DFT results

Q: What does DFT-HSE06 give for the Cr-Mn-Co-Al compound CrMnCo₄Al₂ (R3̄m)?
A: The density of electronic states g(E) within roughly 0.2 eV on either side of the Fermi level is 0.445 states/eV per atom, the spin polarization P close to the Fermi level is -20.43 % and the maximum spin magnetic moment on a single atom is 3.528 μB.

Q: What does r2SCAN+rVV10 give for LaCr2AlO6 (R3) (remark: not the ground state)?
A: The formation energy from the elements is -2.93 eV per atom.

Q: What does PBEsol+DMFT give for YRu2GeSi (I4mm)?
A: The long-time d-shell moment in the paramagnet (maximum over sites) is 0.065 μB, the largest instantaneous d-shell moment m_inst is 1.435 μB and the quasiparticle mass renormalization is 1.087.

Task: estimate the SevenNet-0+D3(BJ) (machine-learned potential) result for Sr₂CaNAs (Imma).
Answer: formation energy from the elements -1.07 eV per atom

Task: estimate the r2SCAN+D3(BJ) result for Sr₂TeBr₂ (R3̄m).
Answer: directionally averaged hole effective mass (harmonic mean) 0.746 mₑ, G_Hill 9.62 GPa, modulus of elasticity (Hill average) 24.62 GPa, elastic stiffness constant C11 45.42 GPa and elastic stiffness constant C12 13.13 GPa

Task: estimate the r2SCAN+D4+SOC result for C2P2O6Te2 (C2/c) (at 6 GPa).
Answer: density of electronic states g(E) within roughly 0.4 eV on either side of the Fermi level 0.136 states/eV per atom

Task: estimate the DFT-PBEsol result for the Ta-Mn-Al compound Ta₂Mn₃Al (Cmmm) (-2.4% biaxial strain in the (001) plane).
Answer: magnetic moment per atom 0.29 μ_B/atom

Q: What does DFT-PBEsol give for Li₄SiGeS₆ (Cm) (+1.5% biaxial strain in the (001) plane)?
A: The calculated Eg^dir is 1.312 eV.

Q: What does PET-OMat-S (machine-learned potential) give for the Cu-Ru-Al compound Cu₄RuAl₅ (P4/mmm)?
A: The elastic stiffness constant C44 is 82.96 GPa, the Poisson's ratio (Hill) is 0.325, the isotropic aggregate VP is 5.755 km/s, the polycrystalline transverse sound velocity is 2.929 km/s and the Debye temperature derived from elastic moduli is 412.2 K.

Task: estimate the optPBE-vdW result for TiNiPt₂AlGa (Pmm2) (Pmm2 order with 100% unlike pairs) (remark: doubtful: it includes the strain energy of another functional's geometry).
Answer: total energy minus that of the Pmm2 configuration in which 0% of pairs are unlike -4.322 meV/atom

Q: What does CAM-B3LYP give for Au₃TeO₃F₃ (R3)?
A: The calculated band-gap energy is 3.01 eV.

Task: estimate the PET-OMat-S (machine-learned potential) result for KMn2S2 (I4/mmm).
Answer: formation energy from the elements -0.71 eV per atom